Task: estimate the r2SCAN+rVV10 result for RbKHgBr4 (space group P21/m).
Answer: average volume per atom 35.3 Å³/atom

Task: estimate the r²SCAN result for Ni₆Co₂Cr (space group Fmmm, orthorhombic).
Answer: average Bader volume of Cr 9.7 Å³, average Bader volume of Co 10.7 Å³ and average Bader volume of Ni 11.0 Å³

Task: estimate the r2SCAN shifted to the HSE06 gap result for AgP₂ (space group P2₁/c, monoclinic).
Answer: RI (long-wavelength limit) 3.41, high-frequency dielectric constant ε∞ 11.6, RI at 589 nm 4.19, zero-frequency electronic birefringence Δn(0) 0.155, refractive-index anisotropy at 589 nm 0.124 and threshold energy for direct absorption of 1 per micrometer 1.67 eV

Task: estimate the r²SCAN result for SnPt₂ (space group Pnma, orthorhombic).
Answer: CIE L* 77, colour parameter a* 1, CIELAB yellow-blue coordinate b* 1 and chroma C* 2